Calculated properties

amorphous form of InGaZnO4, H atom (of a hydroxyl; nearest O at 0.975 and 1.82 Å; its O has Ga at 1.97 Å (which has 5 O), In at 2.15 Å (6 O)) at interstitial H (charge -1; as a hydroxyl; nearest metals Zn at 2.2 Å, Zn at 2.3 Å, Ga at 2.4 Å, In at 2.7 Å and In at 3.0 Å) | HSE06 on r2SCAN geometries (remark: such values missed their lab check, which had only other elements; a learned potential made the glass; it may ionize in a larger cell; metals trap two of the electrons, and in HSE06 such forms are almost never as stable as charge +1; includes a lasting rearrangement of the glass) | NQCC C_Q for ²H: 0.260 MHz | asymmetry parameter η of the electric field gradient tensor: 0.06